an In dangling bond (backed by two P and one O) near the interface of Al2O3 on In-terminated InP(001), 0.4 Å into the InP from interface 2, the lower cation-terminated (001) face of InP against Al2O3, total charge +1, reaction: In-H + H in a bond of the channel → bare In + H2
functional: HSE06
remark: one path at one site in one model; the bonds that change differ from those named; the reactants have a lower arrangement; not checked against measurements
initial state energy (E_IS) with respect to the isolated neutral DB, gaseous H2 and a hole at the InP valence band edge: -0.73 eV

hexagonal lanthanum oxide, N_O defect, net spin 0 μB at charge +1 and 1 μB at charge 0, in a metastable form at charge +1
functional: HSE06
remark: one charge is never the lowest (negative U); a lower electronic state was found; such values missed their lab check
Franck–Condon shift d_FC in charge state +1, from the geometry of charge state 0: 0.65 eV
Huang-Rhys parameter for charge state +1, from the relaxed geometry of charge state 0: 22
accepting-mode phonon energy ħΩ for charge state +1, along the +1/0 configuration coordinate: 20 meV
Franck–Condon shift d_FC in charge state 0, from the geometry of charge state +1: 0.77 eV
Huang-Rhys parameter for charge state 0, from the relaxed geometry of charge state +1: 26
accepting-mode phonon energy ħΩ for charge state 0, along the +1/0 configuration coordinate: 22 meV